r2SCAN+rVV10 run on RbTl3Br4 (Cmmm) finished: splitting of the top two valence bands = 0.81 eV
hybrid DFT (HSE06) run on monoclinic C8H7NO6 (P21/m) finished: calculated minimum direct band gap = 4.29 eV, calculated electronic band gap Eg with SOC included = 4.23 eV
DFT (r2SCAN) run on hexagonal ordered Ti2Ge0.5Si0.5N (P-6m2) finished: absorption cross section per particle volume (C_abs/V) for a small sphere immersed in water, 400 to 700 nm = 15 μm²/μm³, absorption cross section per particle volume (C_abs/V) for a small sphere immersed in water, 700 to 1350 nm = 5.7 μm²/μm³
DFT (r2SCAN) run on tetragonal Mn2Co2IrPdAl2 (P-4m2) finished: atomic volume = 12.9 Å^3/atom
DFT (r2SCAN) run on orthorhombic Cs4U2V2O13 (Pmmn) finished: r2SCAN band gap without spin-orbit coupling = 2.42 eV
DFT (r2SCAN) run on orthorhombic Tm3Ir3Ga8 (Immm) finished: modulus of elasticity in shear = 58.5 GPa, Young's modulus (Y) = 150 GPa, ν = 0.28, mass density = 11.1 g/cc, bulk modulus = 114 GPa, universal anisotropy index A^U = 0.20
DFT (r2SCAN) run on tetragonal MgVRh4Ga2 (P4/mmm) finished: ΔHf = -0.70 eV atom⁻¹
DFT (r2SCAN) run on orthorhombic Mg7Ga5Sn (Imm2) finished: Drude plasma frequency = 5.38 eV, rms electron group velocity at EF = 7.57 ×10⁵ m/s, ρ0 × λ = 13.7 ×10⁻¹⁶ Ω m², plasma frequency along the direction where it is lowest = 4.22 eV, maximum plasma frequency = 6.04 eV, product of resistivity and electron mean free path along the most favourable axis = 11.6 ×10⁻¹⁶ Ω m²
r2SCAN+rVV10 run on Cs3In2H4 (C2/c) finished: Fermi-level density of states = 0.18 per eV per atom
hybrid DFT (HSE06) run on monoclinic CdNpO2(TeO3)2 (C2/m) finished: calculated minimum direct band gap = 3.50 eV
DFT (r2SCAN) run on BaAgAu2Si (P4/mmm) finished: Fermi-level density of states = 0.31 per eV per atom
r2SCAN shifted to the HSE06 gap run on monoclinic Cs2SrNb2O7 (C2/m) finished: n (λ = 589 nm, E nearly ⊥ bc) = 2.07, index of refraction for b-polarized light (589 nm) = 2.09, refractive index at 3° from [001] at a wavelength of 589 nm = 2.14